{"formula": "CsRb2Ag2GaSeS3", "sg": "P21/c", "case": "temperature: 300", "xc": "Boltzmann equation in PET-MAD, on a structure that the potential relaxed and DFT didn't", "mean phonon thermal conductivity κ_ph at 300 K from the Peierls-Boltzmann equation with a learned interatomic potential [W m⁻¹ K⁻¹]": 0.27, "lattice thermal conductivity (LTC) along the highest-LTC direction, MLFF-based BTE, 300 K [W m⁻¹ K⁻¹]": 0.30, "smallest principal value of the MLIP-based BTE lattice thermal conductivity tensor at 300 K [W m⁻¹ K⁻¹]": 0.21, "MLIP-based Boltzmann-transport lattice thermal conductivity anisotropy (highest/lowest direction) at 300 K": 1.44, "orientation-averaged phonon thermal conductivity at 300 K excluding phonon-isotope scattering (BTE with MLIP force constants) [W m⁻¹ K⁻¹]": 0.27, "mode-averaged relative phonon linewidth ⟨Γ/ω⟩ (MLFF + BTE, 300 K) [%]": 5.31}
{"formula": "Sr4Cu2O7", "sg": "#14", "case": "temperature: 300", "xc": "Boltzmann equation in PET-MAD, on a structure that the potential relaxed and DFT didn't", "mean phonon thermal conductivity κ_ph at 300 K from the Peierls-Boltzmann equation with a learned interatomic potential [W m⁻¹ K⁻¹]": 3.35, "lattice thermal conductivity (LTC) along the highest-LTC direction, MLFF-based BTE, 300 K [W m⁻¹ K⁻¹]": 3.96, "smallest principal value of the MLIP-based BTE lattice thermal conductivity tensor at 300 K [W m⁻¹ K⁻¹]": 2.95, "MLIP-based Boltzmann-transport lattice thermal conductivity anisotropy (highest/lowest direction) at 300 K": 1.34, "orientation-averaged phonon thermal conductivity at 300 K excluding phonon-isotope scattering (BTE with MLIP force constants) [W m⁻¹ K⁻¹]": 3.35, "mode-averaged relative phonon linewidth ⟨Γ/ω⟩ (MLFF + BTE, 300 K) [%]": 3.12}
{"formula": "ZnBe3Se4", "sg": "#121", "case": "temperature: 300", "xc": "Boltzmann equation in PET-MAD, on a structure that the potential relaxed and DFT didn't", "mean phonon thermal conductivity κ_ph at 300 K from the Peierls-Boltzmann equation with a learned interatomic potential [W m⁻¹ K⁻¹]": 27.42, "lattice thermal conductivity (LTC) along the highest-LTC direction, MLFF-based BTE, 300 K [W m⁻¹ K⁻¹]": 28.62, "smallest principal value of the MLIP-based BTE lattice thermal conductivity tensor at 300 K [W m⁻¹ K⁻¹]": 25.02, "MLIP-based Boltzmann-transport lattice thermal conductivity anisotropy (highest/lowest direction) at 300 K": 1.14, "orientation-averaged phonon thermal conductivity at 300 K excluding phonon-isotope scattering (BTE with MLIP force constants) [W m⁻¹ K⁻¹]": 31.59, "mode-averaged relative phonon linewidth ⟨Γ/ω⟩ (MLFF + BTE, 300 K) [%]": 0.43}
{"formula": "GaAl4As5", "sg": "I-4m2", "case": "temperature: 300", "xc": "Boltzmann equation in PET-MAD, on a structure that the potential relaxed and DFT didn't", "mean phonon thermal conductivity κ_ph at 300 K from the Peierls-Boltzmann equation with a learned interatomic potential [W m⁻¹ K⁻¹]": 42.33, "lattice thermal conductivity (LTC) along the highest-LTC direction, MLFF-based BTE, 300 K [W m⁻¹ K⁻¹]": 46.77, "smallest principal value of the MLIP-based BTE lattice thermal conductivity tensor at 300 K [W m⁻¹ K⁻¹]": 33.45, "MLIP-based Boltzmann-transport lattice thermal conductivity anisotropy (highest/lowest direction) at 300 K": 1.40, "orientation-averaged phonon thermal conductivity at 300 K excluding phonon-isotope scattering (BTE with MLIP force constants) [W m⁻¹ K⁻¹]": 42.73, "mode-averaged relative phonon linewidth ⟨Γ/ω⟩ (MLFF + BTE, 300 K) [%]": 0.30}
{"formula": "CsNaCaI4", "sg": "#62", "case": "temperature: 300", "xc": "Boltzmann equation in PET-MAD, on a structure that the potential relaxed and DFT didn't", "mean phonon thermal conductivity κ_ph at 300 K from the Peierls-Boltzmann equation with a learned interatomic potential [W m⁻¹ K⁻¹]": 0.37, "lattice thermal conductivity (LTC) along the highest-LTC direction, MLFF-based BTE, 300 K [W m⁻¹ K⁻¹]": 0.61, "smallest principal value of the MLIP-based BTE lattice thermal conductivity tensor at 300 K [W m⁻¹ K⁻¹]": 0.22, "MLIP-based Boltzmann-transport lattice thermal conductivity anisotropy (highest/lowest direction) at 300 K": 2.71, "orientation-averaged phonon thermal conductivity at 300 K excluding phonon-isotope scattering (BTE with MLIP force constants) [W m⁻¹ K⁻¹]": 0.37, "mode-averaged relative phonon linewidth ⟨Γ/ω⟩ (MLFF + BTE, 300 K) [%]": 5.60}
{"formula": "AgInTeSe", "sg": "Pmm2", "case": "temperature: 300", "xc": "Boltzmann equation in PET-MAD, on a structure that the potential relaxed and DFT didn't", "mean phonon thermal conductivity κ_ph at 300 K from the Peierls-Boltzmann equation with a learned interatomic potential [W m⁻¹ K⁻¹]": 1.73, "lattice thermal conductivity (LTC) along the highest-LTC direction, MLFF-based BTE, 300 K [W m⁻¹ K⁻¹]": 1.92, "smallest principal value of the MLIP-based BTE lattice thermal conductivity tensor at 300 K [W m⁻¹ K⁻¹]": 1.44, "MLIP-based Boltzmann-transport lattice thermal conductivity anisotropy (highest/lowest direction) at 300 K": 1.34, "orientation-averaged phonon thermal conductivity at 300 K excluding phonon-isotope scattering (BTE with MLIP force constants) [W m⁻¹ K⁻¹]": 1.74, "mode-averaged relative phonon linewidth ⟨Γ/ω⟩ (MLFF + BTE, 300 K) [%]": 4.54}
{"formula": "NaAlSiC2", "sg": "#156", "case": "temperature: 300", "xc": "Boltzmann equation in PET-MAD, on a structure that the potential relaxed and DFT didn't", "mean phonon thermal conductivity κ_ph at 300 K from the Peierls-Boltzmann equation with a learned interatomic potential [W m⁻¹ K⁻¹]": 22.61, "lattice thermal conductivity (LTC) along the highest-LTC direction, MLFF-based BTE, 300 K [W m⁻¹ K⁻¹]": 31.19, "smallest principal value of the MLIP-based BTE lattice thermal conductivity tensor at 300 K [W m⁻¹ K⁻¹]": 5.46, "MLIP-based Boltzmann-transport lattice thermal conductivity anisotropy (highest/lowest direction) at 300 K": 5.71, "orientation-averaged phonon thermal conductivity at 300 K excluding phonon-isotope scattering (BTE with MLIP force constants) [W m⁻¹ K⁻¹]": 22.79, "mode-averaged relative phonon linewidth ⟨Γ/ω⟩ (MLFF + BTE, 300 K) [%]": 1.00}
{"formula": "LuVO4", "sg": "#141", "case": "temperature: 300, grain: 50", "xc": "Boltzmann equation in PET-MAD, on a structure that the potential relaxed and DFT didn't", "mean phonon thermal conductivity κ_ph at 300 K from the Peierls-Boltzmann equation with a learned interatomic potential [W m⁻¹ K⁻¹]": 6.63, "lattice thermal conductivity (LTC) along the highest-LTC direction, MLFF-based BTE, 300 K [W m⁻¹ K⁻¹]": 8.35, "smallest principal value of the MLIP-based BTE lattice thermal conductivity tensor at 300 K [W m⁻¹ K⁻¹]": 5.77, "MLIP-based Boltzmann-transport lattice thermal conductivity anisotropy (highest/lowest direction) at 300 K": 1.45, "orientation-averaged phonon thermal conductivity at 300 K excluding phonon-isotope scattering (BTE with MLIP force constants) [W m⁻¹ K⁻¹]": 6.63, "mode-averaged relative phonon linewidth ⟨Γ/ω⟩ (MLFF + BTE, 300 K) [%]": 2.21, "experimental value": "thermal conductivity = 8 W/(m K) (single crystal, along c, undoped, approximate literature average)"}